First-principles data

film of orthorhombic Ti6Ge5(011) on cubic CsH(111) by r²SCAN+rVV10 → shortest interatomic distance across the interface 1.89 Å, interface dipole potential 2.32 eV
TiSb2/6H-SiC(0001) metal-semiconductor junction by r²SCAN → interface energy 1.89 J m-2
IrSi/AlSb(001) metal-semiconductor junction by r²SCAN → interface energy 0.65 J m-2
Mg5Ga2/c-BN(001) metal-semiconductor junction by r²SCAN → interface energy 3.68 J m-2